{"compound": "(CH3)2NNH2 on the Ru(0001) surface at a trimethylenemethane precoverage of 2.9 nm⁻²", "system": "1.02 nm² cell, tmm: trimethylenemethane", "method": "RPBE//rev-vdW-DF2", "remark": "the same calculation in rev-vdW-DF2 missed its lab check on clean surfaces", "E_ads (negative if bound) [eV]": 1.29, "E_ads − E_ads(clean surface), positive if weaker [eV]": 1.78}